DFT results

luzonite-type Ga0.75Al0.25As, oxygen interstitial, ordered alloy | DFT (r2SCAN) | Bader charge of the O atom (defect charge 0): -1.44 e | Bader charge of the O atom (defect charge -2): -1.49 e
ordered Ga0.25Al0.75P [P-43m], oxygen interstitial, ordered alloy | DFT (r2SCAN) | Bader charge of the O atom (defect charge 0): -1.65 e | Bader charge of the O atom (defect charge -2): -1.73 e